First-principles data

## PbSSeSn (#166), (10-10) facet, 3.6 Å thick film
rMS-RPBEl results
valence band maximum below the vacuum level: 4.53 eV